Experimentally, Rh3Th (Pm-3m) has a formation enthalpy of -321.7 kJ/mol (cubic, 298 K).
Q: What does DFT-r2SCAN give for L12 Rh3Th?
A: The E_form is -0.73 eV atom⁻¹.